First-principles data

Ru(10-15) with adsorbed CH$_3$CNHCH | rev-vdW-DF2 (remark: some starts fell apart, so it may be short-lived) | nearest surface Ru distance from adsorbate C 2.11 Å | maximum C–H bond distance in the adsorbate 1.11 Å | maximum C–N bond distance in the adsorbate 1.40 Å | intramolecular N–H bond length of the adsorbed species 1.03 Å | d_C–C of the adsorbed species 1.52 Å